DFT results

We ran r²SCAN on AcRb<sub>3</sub>Sb<sub>2</sub>O<sub>6</sub> (P-3m1) and found that its antimony 5s occupation number per atom is 1.3, its centroid of the occupied Sb 5s PDOS (E<sub>VBM</sub> = 0) is -6.17 eV, its antimony 5p occupation number per atom is 1.8, its centroid of the occupied Sb 5p PDOS (E<sub>VBM</sub> = 0) is -2.76 eV, its oxygen 2p occupation number per atom is 5.0 and its centroid of the occupied O 2p PDOS (E<sub>VBM</sub> = 0) is -1.83 eV. When RhLaCa<sub>3</sub>O<sub>6</sub> (R-3c) is calculated with r²SCAN, the oxygen 2p occupation number per atom is 5.1 and the centroid of the occupied O 2p PDOS (E<sub>VBM</sub> = 0) is -3.11 eV. We ran r²SCAN+rVV10 on SnCdRbCl<sub>5</sub> (C2/c) and found that its tin 5p occupation number per atom is 1.3, its chlorine 3p occupation number per atom is 5.6 and its centroid of the occupied Cl 3p PDOS (E<sub>VBM</sub> = 0) is -2.80 eV. When Co3Ni2Pd2 (C2/m) is calculated with r²SCAN, the cobalt 3d occupation number per atom is 7.7, the centre of gravity of the occupied Co 3d states with respect to the Fermi energy is -3.27 eV, the nickel 3d occupation number per atom is 8.8, the centre of gravity of the occupied Ni 3d states with respect to the Fermi energy is -2.18 eV, the palladium 4d occupation number per atom is 9.4 and the centre of gravity of the occupied Pd 4d states with respect to the Fermi energy is -3.16 eV. We ran r²SCAN on RhLaP (P2<sub>1</sub>3) and found that its phosphorus 3p occupation number per atom is 3.5 and its centre of gravity of the occupied P 3p states with respect to the Fermi energy is -3.98 eV. When Mn2Ni5Al (Fmmm) is calculated with r²SCAN, the manganese 3d occupation number per atom is 5.6, the centre of gravity of the occupied Mn 3d states with respect to the Fermi energy is -3.02 eV, the nickel 3d occupation number per atom is 8.9, the centre of gravity of the occupied Ni 3d states with respect to the Fermi energy is -1.93 eV, the aluminum 3p occupation number per atom is 2.6 and the centre of gravity of the occupied Al 3p states with respect to the Fermi energy is -4.07 eV. We ran r²SCAN on Pd12Cu3In (P4/mmm) and found that its indium 5p occupation number per atom is 1.9 and its centre of gravity of the occupied In 5p states with respect to the Fermi energy is -3.76 eV. We ran r²SCAN on Cu2MgSbS4 (I-42m) and found that its copper 3d occupation number per atom is 9.7, its centre of gravity of the occupied Cu 3d states with respect to the Fermi energy is -2.24 eV, its antimony 5s occupation number per atom is 1.8, its centre of gravity of the occupied Sb 5s states with respect to the Fermi energy is -9.57 eV, its antimony 5p occupation number per atom is 2.4 and its sulfur 3p occupation number per atom is 4.9. When C16H15AgClN3 (P-1) is calculated with r²SCAN+rVV10, the silver 4d occupation number per atom is 9.7, the centroid of the occupied Ag 4d PDOS (E<sub>VBM</sub> = 0) is -2.64 eV, the carbon 2p occupation number per atom is 2.9, the centroid of the occupied C 2p PDOS (E<sub>VBM</sub> = 0) is -5.13 eV, the nitrogen 2p occupation number per atom is 2.9 and the centroid of the occupied N 2p PDOS (E<sub>VBM</sub> = 0) is -6.14 eV. When La2RuPd (Amm2) is calculated with r²SCAN, the lanthanum 5d occupation number per atom is 2.1, the centre of gravity of the occupied La 5d states with respect to the Fermi energy is -2.13 eV, the lanthanum 4f occupation number per atom is 0.2, the centre of gravity of the occupied La 4f states with respect to the Fermi energy is -1.82 eV, the ruthenium 4d occupation number per atom is 7.4 and the centre of gravity of the occupied Ru 4d states with respect to the Fermi energy is -1.82 eV. We ran r²SCAN+U+rVV10 on MoVO<sub>5</sub> (Cm) and found that its vanadium 3d occupation number per atom is 2.9, its centroid of the occupied V 3d PDOS (E<sub>VBM</sub> = 0) is -4.45 eV, its molybdenum 4d occupation number per atom is 3.4, its centroid of the occupied Mo 4d PDOS (E<sub>VBM</sub> = 0) is -5.33 eV, its oxygen 2p occupation number per atom is 4.7 and its centroid of the occupied O 2p PDOS (E<sub>VBM</sub> = 0) is -4.14 eV. When HfVI6 (P-31m) is calculated with r²SCAN+U+rVV10, the hafnium 5d occupation number per atom is 2.7, the vanadium 3d occupation number per atom is 3.7, the centroid of the occupied V 3d PDOS (E<sub>VBM</sub> = 0) is -0.82 eV, the iodine 5p occupation number per atom is 5.3 and the centroid of the occupied I 5p PDOS (E<sub>VBM</sub> = 0) is -2.05 eV. When ordered SrRh<sub>2</sub>In<sub>0.5</sub>Ga<sub>1.5</sub> (P-4m2) is calculated with r²SCAN, the rhodium 4d occupation number per atom is 8.6, the centre of gravity of the occupied Rh 4d states with respect to the Fermi energy is -2.14 eV, the indium 5s occupation number per atom is 1.2, the centre of gravity of the occupied In 5s states with respect to the Fermi energy is -5.96 eV, the indium 5p occupation number per atom is 2.0 and the centre of gravity of the occupied In 5p states with respect to the Fermi energy is -3.16 eV. When Os<sub>4</sub>Tm<sub>5</sub>Ge<sub>10</sub> (P4/mbm) is calculated with r²SCAN, the thulium 5d occupation number per atom is 2.1, the centre of gravity of the occupied Tm 5d states with respect to the Fermi energy is -2.96 eV, the osmium 5d occupation number per atom is 7.2, the centre of gravity of the occupied Os 5d states with respect to the Fermi energy is -2.65 eV, the germanium 4s occupation number per atom is 1.4 and the centre of gravity of the occupied Ge 4s states with respect to the Fermi energy is -8.98 eV. When MgYSi<sub>2</sub> (Pnma) is calculated with r²SCAN, the yttrium 4d occupation number per atom is 2.4, the centre of gravity of the occupied Y 4d states with respect to the Fermi energy is -2.71 eV, the silicon 3p occupation number per atom is 3.3 and the centre of gravity of the occupied Si 3p states with respect to the Fermi energy is -3.82 eV. When Ga<sub>3</sub>V<sub>12</sub>P (Pmmm) is calculated with r²SCAN, the vanadium 3d occupation number per atom is 4.0, the centre of gravity of the occupied V 3d states with respect to the Fermi energy is -1.54 eV, the gallium 4s occupation number per atom is 1.2, the centre of gravity of the occupied Ga 4s states with respect to the Fermi energy is -7.35 eV, the gallium 4p occupation number per atom is 2.8 and the centre of gravity of the occupied Ga 4p states with respect to the Fermi energy is -2.83 eV. We ran r²SCAN on Sc5Pd4Ag (P4/mmm) and found that its scandium 3d occupation number per atom is 1.8, its centre of gravity of the occupied Sc 3d states with respect to the Fermi energy is -2.32 eV, its palladium 4d occupation number per atom is 9.3, its centre of gravity of the occupied Pd 4d states with respect to the Fermi energy is -3.75 eV, its silver 4d occupation number per atom is 9.7 and its centre of gravity of the occupied Ag 4d states with respect to the Fermi energy is -5.37 eV. When PdLaSr<sub>2</sub>Ba (P4/mmm) is calculated with r²SCAN, the barium 5p occupation number per atom is 6.0, the centre of gravity of the occupied Ba 5p states with respect to the Fermi energy is -14.72 eV, the lanthanum 5d occupation number per atom is 2.4, the centre of gravity of the occupied La 5d states with respect to the Fermi energy is -1.17 eV, the lanthanum 4f occupation number per atom is 0.1 and the centre of gravity of the occupied La 4f states with respect to the Fermi energy is -2.23 eV. We ran r²SCAN+rVV10 on Bi<sub>4</sub>HfScCa<sub>2</sub> (P2/m) and found that its scandium 3d occupation number per atom is 1.7, its centre of gravity of the occupied Sc 3d states with respect to the Fermi energy is -1.45 eV, its hafnium 5d occupation number per atom is 2.7, its bismuth 6s occupation number per atom is 1.7, its centre of gravity of the occupied Bi 6s states with respect to the Fermi energy is -10.42 eV and its bismuth 6p occupation number per atom is 4.2. When SnGa<sub>2</sub>AgSr (Imm2) is calculated with r²SCAN, the silver 4d occupation number per atom is 9.8, the centre of gravity of the occupied Ag 4d states with respect to the Fermi energy is -5.23 eV, the gallium 4s occupation number per atom is 1.2, the centre of gravity of the occupied Ga 4s states with respect to the Fermi energy is -6.67 eV, the gallium 4p occupation number per atom is 2.4 and the centre of gravity of the occupied Ga 4p states with respect to the Fermi energy is -3.24 eV. We ran r²SCAN on Al<sub>6</sub>ZnPd<sub>5</sub> (P2/m) and found that its palladium 4d occupation number per atom is 9.4, its centre of gravity of the occupied Pd 4d states with respect to the Fermi energy is -4.27 eV, its zinc 3d occupation number per atom is 9.9, its centre of gravity of the occupied Zn 3d states with respect to the Fermi energy is -8.43 eV, its aluminum 3p occupation number per atom is 2.3 and its centre of gravity of the occupied Al 3p states with respect to the Fermi energy is -4.45 eV. When C<sub>26</sub>H<sub>36</sub>Cd<sub>2</sub>N<sub>2</sub>S<sub>6</sub> (P-1) is calculated with r²SCAN+rVV10, the nitrogen 2p occupation number per atom is 2.3, the centroid of the occupied N 2p PDOS (E<sub>VBM</sub> = 0) is -7.73 eV, the hydrogen 1s occupation number per atom is 0.7, the centroid of the occupied H 1s PDOS (E<sub>VBM</sub> = 0) is -6.83 eV, the cadmium 4d occupation number per atom is 10 and the centroid of the occupied Cd 4d PDOS (E<sub>VBM</sub> = 0) is -8.11 eV. When FeNi2AuN (P4/mmm) is calculated with r²SCAN, the nitrogen 2p occupation number per atom is 4.4 and the centre of gravity of the occupied N 2p states with respect to the Fermi energy is -6.31 eV. We ran r²SCAN+rVV10 on CrGeON (P4/nmm) and found that its chromium 3d occupation number per atom is 4.5, its centre of gravity of the occupied Cr 3d states with respect to the Fermi energy is -3.04 eV, its germanium 4s occupation number per atom is 1.6, its centre of gravity of the occupied Ge 4s states with respect to the Fermi energy is -6.83 eV, its germanium 4p occupation number per atom is 1.3 and its centre of gravity of the occupied Ge 4p states with respect to the Fermi energy is -5.07 eV. When ordered Hf<sub>0.25</sub>Zr<sub>0.75</sub>W<sub>2</sub> (R3m) is calculated with r²SCAN, the hafnium 5d occupation number per atom is 2.9, the centre of gravity of the occupied Hf 5d states with respect to the Fermi energy is -1.76 eV, the zirconium 4d occupation number per atom is 3.0, the centre of gravity of the occupied Zr 4d states with respect to the Fermi energy is -1.71 eV, the tungsten 5d occupation number per atom is 5.0 and the centre of gravity of the occupied W 5d states with respect to the Fermi energy is -2.33 eV. We ran r²SCAN+rVV10 on C11H12O2S2 (P21) and found that its carbon 2p occupation number per atom is 2.9, its centroid of the occupied C 2p PDOS (E<sub>VBM</sub> = 0) is -4.79 eV, its hydrogen 1s occupation number per atom is 0.7, its centroid of the occupied H 1s PDOS (E<sub>VBM</sub> = 0) is -5.56 eV, its oxygen 2p occupation number per atom is 4.8 and its centroid of the occupied O 2p PDOS (E<sub>VBM</sub> = 0) is -2.88 eV. We ran r²SCAN+rVV10 on ZnB2C8N8 (P-3m1) and found that its zinc 3d occupation number per atom is 10, its centroid of the occupied Zn 3d PDOS (E<sub>VBM</sub> = 0) is -2.78 eV, its boron 2p occupation number per atom is 2.3, its centroid of the occupied B 2p PDOS (E<sub>VBM</sub> = 0) is -5.03 eV, its carbon 2p occupation number per atom is 2.5 and its centroid of the occupied C 2p PDOS (E<sub>VBM</sub> = 0) is -2.35 eV. When Rb3KMg2Sn2 (Pm) is calculated with r²SCAN, the rubidium 4p occupation number per atom is 6.0, the centroid of the occupied Rb 4p PDOS (E<sub>VBM</sub> = 0) is -12.49 eV, the potassium 3p occupation number per atom is 6.0, the centroid of the occupied K 3p PDOS (E<sub>VBM</sub> = 0) is -15.38 eV, the tin 5s occupation number per atom is 1.7 and the centroid of the occupied Sn 5s PDOS (E<sub>VBM</sub> = 0) is -6.43 eV. When RuY<sub>2</sub>La (Pnma) is calculated with r²SCAN, the lanthanum 5d occupation number per atom is 2.4, the centre of gravity of the occupied La 5d states with respect to the Fermi energy is -1.74 eV, the lanthanum 4f occupation number per atom is 0.2, the centre of gravity of the occupied La 4f states with respect to the Fermi energy is -1.70 eV, the yttrium 4d occupation number per atom is 1.9 and the centre of gravity of the occupied Y 4d states with respect to the Fermi energy is -1.40 eV. We ran r²SCAN on Ba2AuZn3Ga4 (P-4m2) and found that its gallium 4s occupation number per atom is 1.6, its centre of gravity of the occupied Ga 4s states with respect to the Fermi energy is -5.96 eV, its gallium 4p occupation number per atom is 2.8 and its centre of gravity of the occupied Ga 4p states with respect to the Fermi energy is -2.34 eV. We ran r²SCAN on Sn<sub>6</sub>Co<sub>7</sub>Y<sub>4</sub> (Im-3m) and found that its yttrium 4d occupation number per atom is 2.4, its centre of gravity of the occupied Y 4d states with respect to the Fermi energy is -2.36 eV, its cobalt 3d occupation number per atom is 7.8, its centre of gravity of the occupied Co 3d states with respect to the Fermi energy is -2.10 eV, its tin 5s occupation number per atom is 1.4 and its centre of gravity of the occupied Sn 5s states with respect to the Fermi energy is -7.82 eV. When La<sub>4</sub>BaSi<sub>3</sub>O<sub>13</sub> (P6<sub>3</sub>) is calculated with r²SCAN, the silicon 3p occupation number per atom is 0.9, the centroid of the occupied Si 3p PDOS (E<sub>VBM</sub> = 0) is -3.70 eV, the oxygen 2p occupation number per atom is 5.0 and the centroid of the occupied O 2p PDOS (E<sub>VBM</sub> = 0) is -2.01 eV.